Simulation summary

trigonal MoRuIrO6 (No. 156) was studied in r2SCAN meta-GGA, where its volume equals 9.7 Å³/atom.
rhombohedral NaZnSH (No. 166) was studied in DFT (PBEsol), where its volume equals 16.3 Å³/atom.
AgAlSeTe (Cc) was studied in rev-vdW-DF2, where its volume equals 28.0 Å³/atom.
Within HSE06 hybrid DFT, hexagonal Sc2HfO (No. 194) is found to have a volume of 17.2 Å³/atom.